Computed values

| compound | space group | theory | remark | complexity factor of the electrons in HSE06 | electron mass in HSE06, in the lightest direction [mₑ] | electron mass in HSE06, in the heaviest direction [mₑ] | least vertical distance from the electrons' band to the next, near its edge, in HSE06 [eV] | assured complexity factor of the electrons in HSE06 | assured density-of-states mass of the electrons in HSE06 [mₑ] |
|---|---|---|---|---|---|---|---|---|---|
| tetragonal Nd2O4TeTh | P4/mmm | HSE | without spin-orbit coupling | 2.5 | 2.59 | 9.63 | 1.07 | 2.5 | 5.67 |